Task: estimate the MACE-MPA-0 (machine-learned potential) result for Br substituting for Te (site 4 of 4) in Mo4SSe3Te4 [P3m1] (1 in 12) (remark: doubtful: it includes the strain energy of another functional's geometry).
Answer: substitutional energy 0.13 eV

Q: What does PBE+D3(BJ) give for SnGe2O6 [C2, #5] (remark: doubtful: it includes the strain energy of another functional's geometry)?
A: The formation energy is -1.54 eV atom⁻¹.